DFT results

Ru2PtCuAl2 (P4/mmm), (110) surface, 6.4 Å film
functional: HSE06 hybrid DFT
calculated band gap: 0.00 eV

copper sesquioxide (Fdd2)
functional: r2SCAN meta-GGA
energy of formation: -0.55 eV/atom